gaseous Se(vinyl)Cl, name: chloro(vinyl)selenium
functional: ωB97M-V//ωB97X-D3(BJ)
energy of the optimised cation relative to the vertically ionised molecule: -0.08 eV
change in anion energy upon geometry optimization from the neutral structure: -1.40 eV

molybdenum in Im-3m, substitutional hafnium
functional: r2SCAN meta-GGA
remark: not checked against measurements
solution energy of Hf relative to bulk Hf: -0.40 eV